With r2SCAN+rVV10, we obtain for monoclinic K₃Tl₂AgI₆ (space group C2/m) a nearest neighbours (Ag–I) of 3.15 Å, a nearest neighbours (K–I) of 3.42 Å and a nearest neighbours (Tl–I) of 3.44 Å.
With r2SCAN+rVV10, we obtain for tetragonal Sr₂Ca₂Sb₂O (space group I4/mmm) a mean Bader basin volume (Sr) of 20.9 Å³, a mean Bader basin volume (Ca) of 13.6 Å³, a mean Bader basin volume (Sb) of 52.9 Å³ and a mean Bader basin volume (O) of 16.9 Å³.
Calculations on orthorhombic TlPbGaS₃ (space group Cmcm) with HSE yield a theoretical least direct gap of 1.83 eV, a theoretical band gap with spin-orbit coupling of 1.39 eV and a theoretical least direct gap with spin-orbit coupling of 1.53 eV.
With r2SCAN shifted to the HSE06 gap, we obtain for monoclinic yttrium pyrogermanate (space group C2/m) a refractive index at long wavelengths of 1.76, an electronic permittivity of 3.09, a refractive index at 589 nm of 1.78, a birefringence at long wavelengths of 0.037, a birefringence at 589 nm of 0.039 and a Abbe number of 53. When Y2Ge2O7 (P41212) is measured, the refractive index is 1.84.
With r²SCAN, we obtain for orthorhombic Sr₃Ag₄Zn₄ (space group Immm) an energy of formation of -0.24 eV per atom.
Calculations on monoclinic KFeAsF₆ (space group C2) with r2SCAN+U yield an energy of formation of -2.46 eV per atom.
Calculations on tetragonal Ba₈P₅H (space group I4̄) with r2SCAN+rVV10 yield a field gradient Vzz (H) of -0.038 ×10²¹ V/m², a field gradient's asymmetry (H) of 0.00, a quadrupole coupling size (H) of 0.0026 MHz and a highest NQR line (H) of 0.002 MHz.
With r²SCAN, we obtain for tetragonal CeCd (space group P4/mmm) a density of 7.16 g/cm³.
Calculations on orthorhombic InGaCl₄ (space group Pnma) with r2SCAN+rVV10 yield a distance to the next valence band of 0.00 eV.
With r²SCAN, we obtain for tetragonal LaRhPO (space group P4/nmm) a net moment of 0.09 μB per atom.
Calculations on monoclinic K₃LaU₂S₆ (space group C2/m) with r2SCAN+rVV10 yield an energy above hull of 2 meV/atom, a cohesive energy of 5.04 eV/atom, a density of 4.64 g/cm³ and a formation energy with spin-orbit coupling of -1.901 eV/atom.
Calculations on C9H21P (space group P-1) with r2SCAN+rVV10 yield a volume of 8.0 Å³ per atom.
Calculations on orthorhombic Pd₄Te (space group Fdd2) with r²SCAN yield an energy of formation of -0.19 eV per atom.
With r2SCAN+U, we obtain for orthorhombic BaLa₃Cr₃TiO₁₂ (space group Pmmm) a largest spin moment within a sphere of 2.33 μB.
With r²SCAN, we obtain for Na6BeS4 (space group P63mc) a hole mass (in the ab plane) of 4.2 m_e and a hole mass (along c) of 0.66 m_e.
With r2SCAN+rVV10, we obtain for monoclinic CsRaTaS₄ (space group P2₁/m) an energy of formation of -1.71 eV per atom.
With r²SCAN, we obtain for Y2FeRh4B4 (space group Fmmm) a states at the Fermi level per eV per atom of its element (Y 4d) of 0.26, a states at the Fermi level per eV per atom of its element (Fe 3d) of 0.46, a states at the Fermi level per eV per atom of its element (Rh 4d) of 0.11 and a states at the Fermi level per eV per atom of its element (B 2p) of 0.083.
With r2SCAN+U, we obtain for cubic SrMn₄F₁₂ (space group Im3̄m) a mean interband ε2 from 800 to 2500 nm of 2.5.
Calculations on tetragonal Sr₂NiPt₄Ga₃ (space group P4̄m2) with r²SCAN yield a resistivity times mean free path along worst axis of 29.8 ×10⁻¹⁶ Ω m² and a spin polarisation of current of 33 %.
Calculations on tetragonal CdAu₂Br₄ (space group I4̄2m) with r2SCAN+rVV10 yield a hole mass (in the ab plane) of 1.2 m_e and a hole mass (along c) of 2.0 m_e.
Calculations on Cs4RbPu3O12 (space group I4/mmm) with r²SCAN yield a mean electron mass of 2.40 electron masses.
Calculations on tetragonal YSnTe (space group P4/nmm) with r2SCAN+rVV10 yield a permittivity at 633 nm (ε1) of 0.64 and a permittivity at 633 nm (ε2) of 5.9.
Calculations on cubic ZnSc₅S₈ (space group F4̄3m) with r²SCAN yield a colour CIELAB (L*) of 51, a colour CIELAB (a*) of 1, a colour CIELAB (b*) of -11 and a colour CIELAB (C*) of 11.
Calculations on monoclinic Zr₂Cr₄Ni₃C₃ (space group C2/c) with r²SCAN yield a states at the Fermi level of 0.59 per eV per atom.